Bi2ZnO6 [Pmn21, no. 31], under uniaxial strain of +1.2% in the [010] direction; DFT (PBE); longest Bi–neighbour distance in the first coordination sphere: 2.222 Å; strain averaged over the two transverse directions: -0.287 %
BiLiI4 [Imma, no. 74]; r2SCAN meta-GGA; longest Bi–neighbour distance in the first coordination sphere: 3.121 Å
BiSn2Ni3Cu [Cm, no. 8], under uniaxial strain of +2% in the [001] direction; DFT (PBEsol); longest Bi–neighbour distance in the first coordination sphere: 2.836 Å; strain averaged over the two transverse directions: -0.869 %
β-BiI [C2/m], +3.6% biaxial strain in the (100) plane; r2SCAN+D3(BJ); longest Bi–neighbour distance in the first coordination sphere: 3.138 Å; (100) out-of-plane strain: -3.018 %
Bi4ZnMgO12 [Pm, no. 6], -1.6% (001) biaxial strain; DFT (PBEsol); longest Bi–neighbour distance in the first coordination sphere: 2.154 Å; (001) out-of-plane strain: 1.026 %
BIBO (BiBO); DFT (PBEsol); longest Bi–neighbour distance in the first coordination sphere: 2.595 Å
bismuth trisulfide [Pnma, no. 62], under uniaxial strain of -1% in the [010] direction; PBE+D3(BJ); longest Bi–neighbour distance in the first coordination sphere: 3.214 Å; strain averaged over the two transverse directions: 0.317 %
Ni3Sn2Bi2 [C2/m], -1% biaxial strain in the (010) plane; DFT (PBEsol); longest Bi–neighbour distance in the first coordination sphere: 2.774 Å; (010) out-of-plane strain: 1.035 %
NaP2BiSe6 [P21, no. 4], +0.5% (001) biaxial strain; DFT (PBE); longest Bi–neighbour distance in the first coordination sphere: 3.211 Å; (001) out-of-plane strain: -0.472 %
NBT [C2/m, no. 12], -1% (100) biaxial strain; r2SCAN meta-GGA; longest Bi–neighbour distance in the first coordination sphere: 2.363 Å; (100) out-of-plane strain: 0.864 %